Computed values

Calculations on NaB3O5 [Pna21] with r2SCAN+rVV10 yield a bulk modulus B_0 of 80 GPa.
With r2SCAN, we obtain for Mn2FeGaAl2 [P4/mmm, No. 123] a bulk modulus B_0 of 112 GPa.
Calculations on KRuO3 [Pm-3m, No. 221] with r2SCAN yield a bulk modulus B_0 of 188 GPa.
With r2SCAN, we obtain for Mg2B3 [R-3m] a bulk modulus B_0 of 124 GPa.